Simulation summary

r2SCAN run on antifluorite Li₂Po finished: cell volume per atom = 25.2 A^3/atom
AM05 run on Cd5S3Te2 [R3m] (remark: doubtful: it includes the strain energy of another functional's geometry) finished: ΔH_f = -0.47 eV per atom
PBEsol run on BaCu₂Si [R3̄m, No. 166] (remark: without LO-TO splitting) finished: top zone-centre optical mode = 324 cm⁻¹
PET-OMat-S (machine-learned potential) run on Rh₂CuSn [P4/mmm, No. 123] (remark: without LO-TO splitting) finished: top zone-centre optical mode = 221 cm⁻¹